Simulation summary

When the etch step (*N)2SiF2 + HF(g) → (*N)SiF3 + *NH (HF breaking the Si-N back bond; once the site has reacted with 1 HF) on amorphous Si3N4 with NH2 and NH surface densities of 4.3 and 4.3 nm⁻² (central Si with r(Si–F) = 1.59, 1.60 Å and r(Si–N) = 1.72, 1.73 Å before reaction, scissile bond 1.72 Å, A_cell = 1.16 nm²) is calculated with r²SCAN+rVV10 (remark: one patch of a glass that a learned potential made; one site of one small amorphous model; the surface is metastable, as it has a lower form), the Si-F distance at the transition state (a bond that the reaction forms) is 2.09 Å, the N-H distance at the transition state (a bond that the reaction forms) is 1.20 Å, the scissile F–H bond length in the transition structure is 1.23 Å, the scissile Si–N bond length in the transition structure is 1.83 Å and the lower bound for the imaginary wavenumber at the transition state is 650 1/cm.